Simulation summary

1. LaTe3 (lanthanum tritelluride) (Cmcm, orthorhombic), ε = +2% along [010], all other strain components zero: PBE+D3(BJ) mean distance to the nearest neighbour 3.165 Å, shortest distance from Te to its first shell of neighbours 3.094 Å, longest distance from Te to its first shell of neighbours 3.409 Å
2. rock-salt thulium mononitride, [001]–[110] shear strain: +1.2%: PBE mean distance to the nearest neighbour 2.413 Å, shortest distance from N to its first shell of neighbours 2.413 Å, longest distance from N to its first shell of neighbours 2.413 Å
3. Ti2CO (R-3m, rhombohedral), using the Hf2CO cell parameters: PBE mean distance to the nearest neighbour 2.263 Å, mean distance from the Ti site to its 6 nearest neighbours 2.317 Å
4. intermetallic WMo7 (P2/m, monoclinic), +2.4% (100) biaxial strain, out-of-plane dimension fixed: LDA mean distance to the nearest neighbour 2.705 Å, shortest distance from W to its first shell of neighbours 2.705 Å, longest distance from W to its first shell of neighbours 2.766 Å
5. titanium iridium silicide TiIrSi2 (P21/m, monoclinic), ε = +2.25% along [001], all other strain components zero: PBEsol mean distance to the nearest neighbour 2.441 Å, shortest distance from Ti to its first shell of neighbours 2.448 Å, longest distance from Ti to its first shell of neighbours 2.678 Å
6. GaP (P63mc), on the lattice of GaAs: PBEsol mean distance to the nearest neighbour 2.449 Å, mean distance from the P site to its 4 nearest neighbours 2.453 Å
7. hafnium tungsten oxide HfWO4 (I-4m2, tetragonal), using the HfTiO4 cell parameters: LDA mean distance to the nearest neighbour 1.956 Å, mean distance from the W site to its 6 nearest neighbours 1.976 Å
8. cubic double perovskite barium yttrium niobate, [110]–[001] shear strain: +3.6%: PBEsol mean distance to the nearest neighbour 2.196 Å, shortest distance from Ba to its first shell of neighbours 2.915 Å, longest distance from Ba to its first shell of neighbours 3.046 Å